Simulation summary

PBE0-D3(BJ) predicts that the gas-phase reaction Li(MeCp) → Li + MeCp has a r_min(Li–C), leaving ligand, reactant of 2.076 angstrom, a longest Li–C distance to the leaving group in the reactant of 2.100 angstrom, a total Wiberg-Mayer bond order to the leaving ligand of 0.25, a net charge on the dissociating ligand in the undissociated reactant from Bader analysis of -0.87 e and a vertical electronic dissociation energy (unrelaxed fragments) of 357 kJ/mol.
PBE0-D3(BJ) predicts that the gas-phase reaction Li(allyl) → Li + allyl has a r_min(Li–C), leaving ligand, reactant of 2.020 angstrom, a longest Li–C distance to the leaving group in the reactant of 2.067 angstrom, a total Wiberg-Mayer bond order to the leaving ligand of 0.29, a net charge on the dissociating ligand in the undissociated reactant from Bader analysis of -0.88 e and a vertical electronic dissociation energy (unrelaxed fragments) of 223 kJ/mol.